tetragonal BaIn2Ir4Sn4 [#121] by DFT-PBEsol (remark: without LO-TO splitting) -> ω_max(Γ) 235 cm^-1
ScGaO3 [C2/c] by DFT-PBEsol (remark: without LO-TO splitting) -> ω_max(Γ) 727 cm^-1
hexagonal SrPdP [#194] by DFT-PBEsol (remark: without LO-TO splitting) -> ω_max(Γ) 317 cm^-1
rhombohedral La2CoRhO6 [#148] by DFT-PBEsol (remark: without LO-TO splitting) -> ω_max(Γ) 593 cm^-1